With GGA-PBEsol, we obtain for CdGa2SnAs4 (I-42m, #121) an incompressibility of 61 GPa.
Calculations on Ni2AuAl (P4/mmm, #123) with GGA-PBEsol yield an incompressibility of 193 GPa.
With r²SCAN, we obtain for MnCr2Te4 (P-1) an incompressibility of 46 GPa.
With GGA-PBEsol, we obtain for Nb3WMo4 (P4/mmm, #123) an incompressibility of 248 GPa.
With SevenNet-l3i5 (machine-learned potential), we obtain for HfZr2Al (P4/mmm, #123) an incompressibility of 104 GPa.
With SevenNet-0 (machine-learned potential), we obtain for Hg3Zn2Se5 (R3m, #160) an incompressibility of 46 GPa.
Calculations on Zn2SeTe (I-42d, #122) with GGA-PBEsol yield an incompressibility of 57 GPa.
With GGA-PBEsol, we obtain for InAl2GaAs2Sb2 (Pm, #6) an incompressibility of 57 GPa.